Formula; Space group; Theory; Magnetic moment [μB per atom]
cubic KRbU2O6; Fm-3m, no. 225; r²SCAN; 0.20
monoclinic VSnPtS6; Cm, no. 8; GGA-PBEsol; 0.12